First-principles data

GGA-PBE predicts that ordered Hf0.5Zr0.5O2 [Cmmm] has a lattice constant a of 6.903 Å, a lattice constant b of 6.920 Å, a lattice constant c of 3.248 Å, a density of 7.144 g/cm³, a mean distance to the nearest neighbour of 2.108 Å and a mean distance from O to its 3 nearest neighbours of 2.109 Å.
r²SCAN predicts that a Ge-on-Si substitution (GeSi) in SiO2 [I-4] (on 1 of 12 sublattice sites) (remark: doubtful: it includes the strain energy of another functional's geometry) has a substitution energy of 4.12 eV.
r²SCAN predicts that Mn on a lattice site (MnAg) in Ag (on 1 of 27 sublattice sites) (remark: doubtful: the k-mesh, or the interpolation on it, may be too coarse) has a density of states within about 0.4 eV of the Fermi level of 0.255 states/eV per atom and a spin polarisation near the Fermi level of -0.92 %.
vdW-DF2 gives a (110)-oriented C surface [Fd-3m] (13.8 Å slab, dangling bonds saturated with H) an electron affinity of 0.80 eV.